DFT results

C10H8Br2Cl2CuN2 in P2_1/c
functional: r2SCAN+rVV10
occupation n_2p per N atom: 3.5
occupied N 2p band center relative to the valence band maximum: -5.50 eV
occupation n_1s per H atom: 0.7
occupied H 1s band center relative to the valence band maximum: -6.61 eV
occupation n_3d per Cu atom: 9.4
occupied Cu 3d band center relative to the valence band maximum: -2.27 eV

Zr2FeAg in P4/mmm
functional: r2SCAN
occupation n_4d per Zr atom: 3.1
Zr 4d-band center vs. E_F (occupied states): -2.02 eV
occupation n_3d per Fe atom: 6.8
Fe 3d-band center vs. E_F (occupied states): -1.97 eV
occupation n_4d per Ag atom: 9.7
Ag 4d-band center vs. E_F (occupied states): -5.38 eV

LaRhBr in R-3m
functional: r2SCAN+rVV10
occupation n_4p per Br atom: 5.3
Br 4p-band center vs. E_F (occupied states): -4.21 eV

RbOsO4F in C2/m
functional: r2SCAN
occupation n_4p per Rb atom: 6.0
occupied Rb 4p band center relative to the valence band maximum: -7.44 eV
occupation n_5d per Os atom: 4.5
occupied Os 5d band center relative to the valence band maximum: -5.19 eV
occupation n_2p per O atom: 4.6
occupied O 2p band center relative to the valence band maximum: -2.19 eV